formula  symmetry  case  theory  remark  result
antimony-doped diamond (Fd-3m, 0.781% of C sites substituted, 1.4×10²¹ cm⁻³)  -  periodically doped with neutral impurities, r2SCAN cell parameters from before doping, excluding SOC  LAK on r²SCAN geometries  the same calculation in HSE06 missed its lab check  computed band gap change of the undoped host at the same electron concentration in a jellium background -0.007 eV; electron optical mass in the jellium-doped pure host at equal carrier density 0.412 m_0; unscreened free-carrier plasma energy of the undoped crystal with as many electrons and a uniform neutralising background 2.15 eV
amorphous SiO<sub>2</sub> surface model (OH coverage = 4.1 nm⁻²)  -  band of the O-H stretch of hydrogen-bonded OH bonded to Si (the lower in wavenumber of 2 such; 2 modes per cell) at the reacting site after the step O-H* + Si(nPr)(OMe)3 → O-Si(OMe)3* + C3H8, cell covering 1.5 square nanometres  r²SCAN+rVV10  one small patch, and a learned potential made the glass; the product may have lower forms  average length of the stretching bonds 0.981 Å; longitudinal Cartesian force constant between the bonded atoms 40.1 eV/Å²; hydrogen-bonding distance r(H···O) 1.71 Å
Al2O3 on Si(001)  -  O atom (bonded to 1 Si at 1.61 Å and 1 Al at 1.76 Å with an angle of 131°; 3.0 Å from the defect's centre; 0.2 Å into the amorphous Al2O3 from the interface) at a Si dangling bond (backed by two Si and one O) with P in place of the Si (charge -1; spin moment 1 μB; 0.8 Å into the Si from the interface) in a stack  HSE06  one small model of the interface; includes a wider rearrangement of the stack  ground-state intrinsic atomic orbital (IAO) charge on the oxygen atom -0.93 e
Al3Ir  P63/mmc  free-standing 0.21 nm thick (11-20) film, 1 atomic layer  PBEsol on rescaled r²SCAN geometries  this method missed its lab check on elements' work functions; partly reconstructed from the ideal cut  Φ 4.77 eV
W  Im-3m  step along [01-1] (that of faces tilted towards (111)) on the (211) surface, unreconstructed, one layer high  PBEsol  not checked against measurements; not converged with the slab's thickness or the k-mesh; not resolved from the numerical error  step interaction parameter A (E<sub>int</sub>/L = A/w² for step length L and terrace width w) -499 meV Å
Zn on Al's site near the interface of amorphous Al2O3 on amorphous In3GaZn2O8  -  1.3 Å into the amorphous Al2O3 from interface 1, at a site bonded to 4 O, Fermi level at the VBM of amorphous In3GaZn2O8, against hcp Zn and fcc Al  HSE06  one site in one model; a hybrid's energy for a metal is a doubtful reference; not checked against measurements  defect formation energy E<sub>f</sub> for q = 0 5.93 eV; defect formation energy E<sub>f</sub> for q = -1 6.84 eV
bare Ge(111), with adatoms and rest atoms (2×2)  -  etch step PF3(g) → F (on 1 Ge) + PF2 (on 1 Ge) (PF3 breaking its P-F bond), computational cell spanning 1.66 nm² in the surface plane  r²SCAN+rVV10  -  ΔZPE‡ (relative to the adsorbed state) -0.01 eV; ΔZPE (separated reactants → TS) 0.00 eV; zero-point energy correction to the adsorption energy prior to reaction 0.01 eV; ΔZPE of reaction, from isolated reactants to product 0.01 eV
reaction of [Cu(C<sub>3</sub>H<sub>4</sub>N<sub>2</sub>)<sub>2</sub>(H<sub>2</sub>O)<sub>4</sub>]²⁺ with C<sub>3</sub>H<sub>4</sub>N<sub>2</sub> in water to give [Cu(C<sub>3</sub>H<sub>4</sub>N<sub>2</sub>)<sub>3</sub>(H<sub>2</sub>O)<sub>2</sub>]²⁺ and 2 H<sub>2</sub>O  -  ligand, in any protonation state: imidazole  PBE0-D3(BJ)/SMD//B3LYP-D4 with no outer waters  the same calculation in ωB97M-V/SMD missed its lab check; the method's mean absolute error on like measurements is 10.0 log units  base-10 logarithm of the binding constant K at 25 °C 6.5
H-covered Si(110) with one adatom bound to each topmost Si  -  etch step (*Si)(*SiH)2SiI + I2(g) → (*Si)(*SiH)SiI2 + *SiHI (I2 breaking the Si-Si chain bond), computational cell spanning 1.25 nm² in the surface plane  r²SCAN+rVV10  -  new silicon–iodine bond length in the product, shorter of two 2.47 Å; d(Si-I) of the newly formed bond in the product, longer of two 2.48 Å
In-Ga-Zn oxide (amorphous, 1:4:1 metal atomic ratio)  -  O atom (bonded to 3 Ga; 3.93 Å from the defect) at interstitial H (charge -1; as a hydroxyl; nearest metals Ga at 2.5 Å, Zn at 2.5 Å, Ga at 2.5 Å, Ga at 2.5 Å and Ga at 2.7 Å)  HSE06 on r²SCAN geometries  such values missed their lab check; a learned potential made the glass; metals trap two of the electrons, and in HSE06 such forms are almost never as stable as charge +1; includes a lasting rearrangement of the glass  C_Q(¹⁷O) 5.42 MHz
Ni(111) slab with an adatom  -  reaction Ni* + HCOOH(g) → Ni(HCOO)(g) + 0.5 H2(g) at the added Ni atom (originally bonded to 3 Ni), simulation cell with a 1.30 nm² cross-section parallel to the surface  RPBE//r²SCAN+rVV10  not checked against measurements  overall reaction energy per atom removed 1.86 eV
PdSi  Pnma, orthorhombic  freestanding NW (wire axis ∥ [010], D = 0.87 nm), 14-atom Pd<sub>7</sub>Si<sub>7</sub> repeat unit  PBEsol on rescaled r²SCAN geometries  not checked against measurements  E − E<sub>bulk</sub> per atom at 0 K 0.800 eV/atom; (E − E<sub>bulk</sub>)/A at 0 K (A the nominal surface area) 1.92 J/m^2
the gas-phase protolysis Hf(NH2)F3 + NH3 → Hf(NH2)2F2 + HF  -  -  ωB97X-D3(BJ)  -  length of the newly formed Hf–N bond in the first product 2.03 Å; MBO of the newly formed Hf–N bond in product 1 1.08; Hf Hirshfeld charge (first product) 0.90 e; new H–F bond length in the second product 0.93 Å; H-F Mayer BO (bond formed, product 2) 0.97
chlorine grain-boundary diffusion along the CSL Σ5 (210)[001] symmetric tilt boundary in face-centred cubic gold  -  -  PBEsol  the same calculation in r2SCAN missed its lab check  substitutional Cl energy relative to the most stable Cl site there 0.03 eV; excess energy of the Cl_Au–V_Au defect complex over the most favorable Cl state there 0.00 eV; energy difference between the Cl interstitial or interstitialcy and the most stable state of Cl there 0.42 eV
the reaction H2* → 2 H* on Rh(111) precovered with 2.5 Me-amd per nm²  -  1.57 nm² cell, Me-amd: N,N'-dimethylacetamidinate  rev-vdW-DF2  this method missed its lab check on clean surfaces' barriers; it may split as it lands  energy barrier for the surface reaction from the adsorbed initial state 0.01 eV
the gas-phase reaction HfCp2Cl2 + cyclo[OSiH2OSiH2] → Hf(OSiH2OSiH2(cyclo[CHCHCHCHCH]))CpCl2  -  second reactant: a molecular model of a siloxane ring of two Si; surface modeled: silica  transition-state theory with Eckart tunneling on ωB97M-V//ωB97X-D3(BJ)  not checked against measurements  log10 P<sub>rxn</sub> (per collision, T = 100 °C, high-pressure limit) -14.5; log10 P<sub>rxn</sub> (per collision, T = 200 °C, high-pressure limit) -12.7; log10 P<sub>rxn</sub> (per collision, T = 300 °C, high-pressure limit) -11.5; log10 P<sub>rxn</sub> (per collision, T = 400 °C, high-pressure limit) -10.6